Computed values

* In4Ga2P3As3 in Cm: r2SCAN shortest bond length from P to its first coordination sphere 2.363 Å, distance from phosphorus to the furthest atom in its first coordination sphere 2.586 Å
* GaAl5P3Sb3 in Cm: LDA shortest bond length from P to its first coordination sphere 2.355 Å, distance from phosphorus to the furthest atom in its first coordination sphere 2.455 Å